First-principles data

PET-OMAD-S (machine-learned potential) gives the (010) facet of β-platinum(II) iodide (17.0 Å thick layer) a surface energy per unit area of 0.44 J m⁻². MACE-MPA-0 (machine-learned potential) gives the (001) surface of Pd3Ni (space group C2/c) (4.4 Å film) a surface energy per unit area of 1.37 J m⁻². DFT-LDA predicts that the (11-20) surface of YAlO3 (space group R-3c) (5.3 Å film) (remark: doubtful: it includes the strain energy of another functional's geometry) has a surface energy per unit area of 1.67 J m⁻². DFT-LDA gives the (0001) facet of rhombohedral antimony (space group R-3m, #166) (14.7 Å thick layer) (remark: doubtful: it includes the strain energy of another functional's geometry) a surface energy per unit area of 0.36 J m⁻². r²SCAN+rVV10 predicts that the (001) facet of NaCl-type thorium mononitride (10.2 Å thick layer) (remark: doubtful: it includes the strain energy of another functional's geometry) has a surface energy per unit area of 1.45 J m⁻². GGA-PBE gives the (100) facet of SnPtTe<sub>4</sub> (space group C2/m, #12) (10.9 Å thick layer) (remark: doubtful: it includes the strain energy of another functional's geometry) a surface energy per unit area of 0.02 J m⁻². SevenNet-0 (machine-learned potential) predicts that the (100) facet of tetragonal zirconium trialuminide (6.0 Å thick layer) has a surface energy per unit area of 1.56 J m⁻². optB88-vdW predicts that the (010) facet of TiSi2-type titanium digermanide (4.3 Å thick layer) (remark: doubtful: it includes the strain energy of another functional's geometry) has a surface energy per unit area of 1.36 J m⁻². GGA-PBE gives the (11-20) facet of zinc silicon nitride (space group P3m1, #156) (9.2 Å thick layer) a surface energy per unit area of 0.90 J m⁻². PET-OMAD-S+D3(BJ) (machine-learned potential) gives the (110) surface of NbAs (space group I41md) (7.3 Å film) a surface energy per unit area of 2.85 J m⁻². GGA-PBE predicts that the (110) facet of zinc blende cadmium telluride (13.6 Å thick layer) has a surface energy per unit area of 0.20 J m⁻². PET-OMat-S (machine-learned potential) predicts that the (100) facet of TaW (space group Cmmm, #65) (11.1 Å thick layer) has a surface energy per unit area of 3.28 J m⁻². GGA-PBE predicts that the (100) facet of rutile vanadium dioxide (space group P4<sub>2</sub>/mnm, #136) (6.8 Å thick layer) (remark: doubtful: it includes the strain energy of another functional's geometry) has a surface energy per unit area of 0.58 J m⁻². optB88-vdW predicts that the (110) facet of chalcopyrite zinc tin arsenide (10.3 Å thick layer) has a surface energy per unit area of 0.69 J m⁻². rigid-ion Morse (force field) predicts that the (001) surface of TiGeO4 (space group P21/c) (7.4 Å film) has a surface energy per unit area of 1.92 J m⁻². PET-MAD-S 1.6 (machine-learned potential) gives the (11-20) facet of ordered In<sub>0.25</sub>Ga<sub>0.75</sub>Sb (space group R3m, #160) (8.9 Å thick layer) a surface energy per unit area of 0.51 J m⁻². PET-OMat-S (machine-learned potential) predicts that the (010) facet of ordered Sc<sub>0.5</sub>In<sub>0.5</sub>N (space group C2/m, #12) (6.5 Å thick layer) has a surface energy per unit area of 1.83 J m⁻². GGA-PBE predicts that the (010) facet of ordered Hf<sub>0.5</sub>Ti<sub>0.5</sub>O<sub>2</sub> (space group P2<sub>1</sub>/m, #11) (5.5 Å thick layer) has a surface energy per unit area of 0.91 J m⁻². PET-OMAD-S (machine-learned potential) predicts that the (001) facet of PtSn<sub>4</sub> (space group Ccce, #68) (9.6 Å thick layer) has a surface energy per unit area of 0.77 J m⁻². DFT-LDA gives the (001) surface of WNi4 (space group I4/m) (7.1 Å film) (remark: doubtful: it includes the strain energy of another functional's geometry) a surface energy per unit area of 3.27 J m⁻². PET-MAD-S 1.6 (machine-learned potential) predicts that the (10-10) surface of Ti2NbCN2 (space group P-3m1) (5.3 Å film) has a surface energy per unit area of 2.90 J m⁻². GGA-PBE gives the (100) surface of theta-Al2O3 (space group C2/m) (17.4 Å film) a surface energy per unit area of 0.61 J m⁻². As measured, Al2O3 (phase not stated) has a mean surface energy of 0.905 J/m² (face). GGA-PBEsol predicts that the (010) facet of aluminum selenide (space group Cc, #9) (6.7 Å thick layer) has a surface energy per unit area of 0.05 J m⁻². MACE-MPA-0 (machine-learned potential) predicts that the (11-20) facet of ordered Hg<sub>0.6</sub>Zn<sub>0.4</sub>Se<sub>0.4</sub>Te<sub>0.6</sub> (space group R3m, #160) (8.9 Å thick layer) has a surface energy per unit area of 0.07 J m⁻².